First-principles data

rhombohedral CuSiAsS in No. 160 by r2SCAN+SOC (remark: The undoped crystal's own electrons and holes change the coefficient by 10 μV/K or more up to 10¹⁹ per cm³ at 600 K and up to 10²⁰ at 900 K, and the second set's often at heavier doping and lower temperature too. Those values, of which some even have their sign reversed, hang on the gap, and on giving electrons and holes the same relaxation time. r2SCAN usually makes a gap too narrow. HSE06 gives these bands a gap of 0.99 eV) → intrinsic Seebeck coefficient at 300 K -310 μV K⁻¹, intrinsic Seebeck coefficient at 600 K -196 μV K⁻¹, intrinsic Seebeck coefficient at 900 K -171 μV K⁻¹
monoclinic BaSn$_{2}$O$_{3}$ in No. 15 by HSE06+SOC → thermoelectric power of the undoped crystal along its lowest-resistivity direction at 900 K 711 μV K⁻¹, zero-doping Seebeck coefficient at 900 K in the second most conductive principal direction -730 μV K⁻¹, thermoelectric power of the undoped crystal along its least conducting principal axis at 900 K -303 μV K⁻¹